First-principles data

delta-Al₃Pd₂ in P-3m1
functional: RPBE + Boltzmann transport
remark: the same calculation in r2SCAN missed its lab check
electron-phonon resistivity at 295 K along [100]: 6.49 μΩ-cm
ρ_c(295 K), phonon-limited: 8.82 μΩ-cm
phonon-limited electrical resistivity at 295 K, averaged over directions: 7.12 μΩ-cm

α-cristobalite SiO₂(101) surface with 4.9 single silanols/nm², etch step (*O)2HfF2 + HF(g) + H2O(g) → (*O)HfF3 + *OH + H2O(g) (HF breaking the Hf-O back bond, with H2O as the proton's relay; once the site has reacted with 1 HF; Hf in place of the reacting Si atom; the site also has a dative bond to *OH), 1.63 nm² slab model
functional: HSE06-D3(BJ)//r²SCAN+rVV10
remark: not checked against measurements
co-adsorption energy of the two reactant molecules (negative if bound): -1.43 eV
ΔE_rxn with reactants and products at infinite separation: -0.45 eV
reaction energy from separated reactants to adsorbed products: -0.96 eV
energy required to desorb the volatile reaction product: 0.51 eV

CHC on RhAl(110) with mixed Al/Rh termination, lateral cell area: 1.01 nm²
functional: r²SCAN+rVV10//rev-vdW-DF2
remark: not checked against measurements
adlayer formation energy per adsorbate at 1.0/nm², with gaseous CH₄ and H₂ as reference states: 3.29 eV
adlayer formation energy per adsorbate at 2.0/nm², with gaseous CH₄ and H₂ as reference states: 3.30 eV
adlayer formation energy per adsorbate at 4.0/nm², with gaseous CH₄ and H₂ as reference states: 3.25 eV
adlayer formation energy per adsorbate at 4.9/nm², with gaseous CH₄ and H₂ as reference states: 3.47 eV
adlayer formation energy per adsorbate at 5.9/nm², with gaseous CH₄ and H₂ as reference states: 3.65 eV
adlayer formation energy per adsorbate at 7.9/nm², with gaseous CH₄ and H₂ as reference states: 4.13 eV

reaction AlH2(EtCp)* → AlH2* + (EtCp)* on Al/Ir-terminated IrAl(110)
functional: harmonic transition-state theory on optB88-vdW//rev-vdW-DF2
remark: the same calculation in rev-vdW-DF2 missed its lab check on barriers; the path may rise further; only an estimate, as no saddle converged
log10 of the reactive sticking coefficient at 300 °C: 0.0

gaseous Zr(SH)⁺, triplet, cation of: (sulfanyl)zirconium
functional: ωB97X-D3(BJ)
ZPE correction: 0.218 eV

gas-phase electron-impact dissociative ionization GaH₂Cl + e⁻ → H⁺ + GaHCl + 2e⁻
functional: PBE0-D3(BJ)//ωB97X-D3(BJ)
remark: not checked against measurements
thermodynamic energy threshold E_thr at 0 K: 16.81 eV

reactant complex of the gas-phase protolysis Co(tmeda)Cl2 + HCOOH → Co(tmeda)(HCOO)Cl + HCl, quartet; tmeda: tetramethylethylenediamine
functional: ωB97X-D3(BJ)
interatomic distance R(Co-Cl) for the bond cleaved during the reaction: 2.29 Å
Co–Cl Mayer BO (bond cleaved in the reaction): 0.68
interatomic distance R(H-O) for the bond cleaved during the reaction: 1.00 Å
H–O Mayer BO (bond cleaved in the reaction): 0.87
cobalt–oxygen distance for the bond that the reaction forms: 2.39 Å
MBO(Co–O) for the bond formed during the reaction: 0.16

germanium-I, H(Ge) center
functional: HSE06
remark: an unsure finite-size correction; spin-orbit coupling matters here, and is left out; may be too deep; a charge may not be stable; this method missed its lab check
(0/-1) thermodynamic transition level above the valence band edge: 0.15 eV
(0/-1) thermodynamic transition level below the conduction band edge: 0.61 eV
(-1/-2) thermodynamic transition level above the valence band edge: 0.38 eV
(-1/-2) thermodynamic transition level below the conduction band edge: 0.37 eV